Simulation summary

With rev-vdW-DF2, we obtain for Ru(CO)$_4$ on Al-terminated RuAl(100) a shortest bond from adsorbate Ru to surface Al of 2.76 Å, a shortest bond from adsorbate C to surface Al of 2.10 Å, a longest Ru-C bond length within the adsorbate of 2.06 Å and a longest C-O bond length within the adsorbate of 1.18 Å.